First-principles data

Within r2SCAN, an IrO2/6H-SiC (0001) Schottky contact is found to have an interface energy E_int of -3.55 J/m².
Within r2SCAN, a Pt5Ga3/InGaP2 (001) Schottky contact is found to have an interface energy E_int of 0.41 J/m².
a ZrNi3/Si (001) Schottky contact was studied in r2SCAN, where its interface energy E_int equals 0.11 J/m².
a ZrGa2/SiGe (110) Schottky contact was studied in r2SCAN, where its interface energy E_int equals 0.61 J/m².
a Ho/ZnTe (110) Schottky contact was studied in r2SCAN, where its interface energy E_int equals -2.28 J/m².
Within r2SCAN, VP on Si(001) is found to have an interface energy E_int of 1.90 J/m².
Within r2SCAN, TiN on CdS(10-10) is found to have an interface energy E_int of 0.66 J/m².
LaGa2 on O-terminated diamond(110) was studied in r2SCAN, where its interface energy E_int equals -1.30 J/m².
a Ho/6H-SiC (000-1) Schottky contact was studied in r2SCAN, where its interface energy E_int equals 0.70 J/m².
Within r2SCAN, a Mg/In2AsP (001) Schottky contact is found to have an interface energy E_int of -0.50 J/m².
GdSi on β-Ga2O3(001) was studied in r2SCAN, where its interface energy E_int equals -2.84 J/m².
Within r2SCAN, a ScPt3/Ge (110) Schottky contact is found to have an interface energy E_int of 0.11 J/m².
Within r2SCAN, a MoNi4/CdZnTe2 (001) Schottky contact is found to have an interface energy E_int of 1.16 J/m².
Within r2SCAN, Cr on Ge(001) is found to have an interface energy E_int of 1.38 J/m².
Within r2SCAN, Ni2Si on Si(110), with segregated Pt is found to have an interface energy E_int of 0.63 J/m².
a TaB/4H-SiC (000-1) Schottky contact was studied in r2SCAN, where its interface energy E_int equals 3.11 J/m².
Within r2SCAN, a ZrB12/Ge (110) Schottky contact is found to have an interface energy E_int of 1.30 J/m².
a Sn4As3/GaN (000-1) Schottky contact was studied in r2SCAN, where its interface energy E_int equals 1.71 J/m².
an YC2/6H-SiC (000-1) Schottky contact was studied in r2SCAN, where its interface energy E_int equals 1.60 J/m².
a Cr3Si/InP (001) Schottky contact was studied in r2SCAN, where its interface energy E_int equals 1.14 J/m².
Within r2SCAN, a Rh/β-Ga2O3 (100) Schottky contact is found to have an interface energy E_int of 2.53 J/m².
Within r2SCAN, a WGe2/α-Ga2O3 (0001) Schottky contact is found to have an interface energy E_int of 1.48 J/m².
a Pd2Si/GaAs (110) Schottky contact was studied in r2SCAN, where its interface energy E_int equals 1.03 J/m².
a MoSi2/ZnSe (001) Schottky contact was studied in r2SCAN, where its interface energy E_int equals 2.07 J/m².
a Pt3In/β-Ga2O3 (100) Schottky contact was studied in r2SCAN, where its interface energy E_int equals 1.58 J/m².
Within r2SCAN, a CoSi2/Si (001) Schottky contact, with H segregated at the interface is found to have an interface energy E_int of 1.17 J/m².
a Cr/InGaP2 (001) Schottky contact was studied in r2SCAN, where its interface energy E_int equals 1.06 J/m².
a Zn/GaP (001) Schottky contact was studied in r2SCAN, where its interface energy E_int equals 0.54 J/m².
Within r2SCAN, a NbH2/ZnO (10-10) Schottky contact is found to have an interface energy E_int of 0.93 J/m².
a Ti2Cu3/AlSb (001) Schottky contact was studied in r2SCAN, where its interface energy E_int equals 0.43 J/m².
RuO2 on Si(001) was studied in r2SCAN, where its interface energy E_int equals -3.91 J/m².
an Y2Au/AlGaN2 (10-10) Schottky contact was studied in r2SCAN, where its interface energy E_int equals -0.82 J/m².